Simulation summary

| Formula | Space group | Case | Method | Remark | Result |
|---|---|---|---|---|---|
| a-InGaZnO₄ (6.9 OH/nm²) | - | surface Zn atom (bonded to 4 O; 1.9 Å below the adsorbate-free surface's top heavy atom) beside reacted SiCl4 (split into Cl3Si (on O) and Cl (on Ga)), adsorption density 0.86 nm⁻² | r²SCAN on r²SCAN+rVV10 geometries | one small patch, and a learned potential made the glass; the surface is metastable, as it has a lower form; other products may be lower | Zn Bader charge (ground state) 1.31 e; Zn Bader charge (core-hole state, incl. hole charge) 1.91 e |
| wurtzite zinc oxide | P6₃mc, hexagonal | Vac_Zn–In_Zn pair, charge state -1 | r2SCAN | - | Bader charge of one Zn atom 3.5 Å from the defect center 1.27 e; Bader charge of one Zn atom 3.6 Å from the defect center 1.27 e; 2-atom average of the Zn net atomic charge (Bader) at 4.2 Å from the defect center 1.27 e; 2-atom average of the Zn net atomic charge (Bader) at 4.4 Å from the defect center 1.27 e |